First-principles data

We ran GGA-PBE on Cd2HgS2Se [P3m1, No. 156] (-0.8% (0001) biaxial strain) and found that its lowest optical phonon at the zone centre (negative if imaginary) is 25.64 cm⁻¹.
When Cs2GeF6 [Fm-3m, No. 225] is calculated with r2SCAN+D3(BJ), the energy of formation is -3.04 eV/atom.